Simulation summary

pristine Ru(0001), reaction Ru(chd)(CO)3 → Ru(chd)(CO)2* + CO* (Ru(chd)(CO)3 = tricarbonyl(1,3-cyclohexadiene)ruthenium) at a full inhibitor layer of ethanol (bound by EtOH → C2H5O* + ½ H2; 5.7 per nm²), less one molecule per cell,, simulation cell cross-section 1.57 nm² by rev-vdW-DF2//r²SCAN+rVV10 (remark: not checked against measurements; the inhibitors move aside, over an unknown barrier) -> final-state energy with products adsorbed, relative to reactants at infinite separation -2.13 eV
the reaction Ru(tmm)(CO)* → Ru(CO)* + tmm* on Al-terminated RuAl(100), tmm: trimethylenemethane by harmonic transition-state theory on optB88-vdW//rev-vdW-DF2 (remark: the same calculation in rev-vdW-DF2 missed its lab check on barriers; DFT didn't follow the whole path; an earlier saddle may be higher) -> log10 of the forward rate coefficient in s⁻¹ at 200 °C 4.1, log10 of the forward rate coefficient in s⁻¹ at 300 °C 5.5, log10 of the forward rate coefficient in s⁻¹ at 400 °C 6.4, log10(k_rev/s⁻¹) at 300 °C, per site at unit coverages 3.9
polar orthorhombic (Pca21) HfO2 with Al on 12.5% of the cation sites and compensating vacancies on 3.12% of the O sites, stress-free, one quasi-random Hf28Al4O62 cell by r2SCAN meta-GGA (remark: not checked against measurements; a more distorted form of the stress-free polar phase is lower) -> average ion-clamped dielectric constant ε∞ 4.46
Ni substituting for Al at the coincidence interface of NiAl(110) with bcc Ta(110), one antisite atom per 0.70 nm², matched at 2:3 surface cells, rotated by 0°, Ta strained by 0.1% and 0.1% by r2SCAN meta-GGA (remark: not checked against measurements; an idealized interface, with no sites tried inside the Ta) -> solute binding energy at the most stable site relative to a substitutional site in bulk NiAl, negative if bound -0.33 eV
wurtzite AlN, Cl_N defect, charge 0, atom: Al with 4 N at 1.89 to 2.06 Å, 1 Cl at 2.12 Å and 3 Al at 2.58 Å, 2.1 Å from the defect by r²SCAN ΔSCF (remark: such values missed their lab check, which had only other elements) -> Al 2p core-electron binding energy shift (ΔCEBE) relative to the pristine lattice 0.05 eV, initial-state contribution to the Al 2p core-level shift relative to the perfect crystal 0.31 eV, final-state term of the Al 2p CLS (referenced to the defect-free bulk) -0.26 eV
pristine Mo(110), reaction [C5H4N]* + Mo(CO)6 → [C5H4N]Mo(CO)5* + CO at a full inhibitor layer of pyridine (bound by pyridine → C5H4N* + ½ H2; 4.6 per nm²), simulation cell cross-section 1.54 nm² by optB88-vdW//r²SCAN+rVV10 (remark: not checked against measurements) -> final-state energy with products adsorbed, relative to reactants at infinite separation 1.47 eV, overall reaction energy, separated reactants to separated products 1.90 eV
amorphous SiO2 with 4.1 OH per nm², (3-aminopropyl)triethoxysilane adsorbed, 1.45 nm² cell by HSE06-D3(BJ)//r²SCAN+rVV10 (remark: not checked against measurements; one patch of a glass that a learned potential made; the slab has a lower form) -> energy of molecular adsorption, with negative values meaning bound -1.82 eV
the transition state of the gas-phase silylation BBr3 + Si2H6 → BBr2SiH3 + SiH3Br, singlet path by ωB97X-D3(BJ) -> absolute frequency of the imaginary mode 104 1/cm, internuclear distance R(Br–Si) of the additional bond between the two reactant fragments 2.72 Å, Mayer bond order of the additional Br–Si bond between the two reactants 0.33, internuclear distance R(B–Si) of the additional bond between the two reactant fragments 2.37 Å, Mayer bond order of the additional B–Si bond between the two reactants 0.28, Hirshfeld charge of the first reactant fragment -0.13 e